Crystal & Symmetry & System & Method & Remark & Isotropic ⁹¹Zr HFCC [MHz] \\
\hline
monoclinic ZrO$_{2}$ & P2$_{1}$/c & pair made of O-site F and O-site Cl, charge -1, spin 1/2, on the O site with 3 Zr at a mean 2.09 Å and the O site with 3 Zr at a mean 2.09 Å, about C1 symmetry, nucleus: Zr with 5 O at 2.11 to 2.27 Å, 1 F at 2.35 Å and 1 Cl at 2.41 Å, 4.52 Å from the atom with the most spin & HSE06 & hardly checked against measurements for such a metal; this charge is never the stable one; much of the isotropic part may be the PAW potential's error; the isotropic part is numerically unsure by about 3 MHz; the orbital term is left out, and may be large; the isotropic part lacks core polarization & -7.07 \\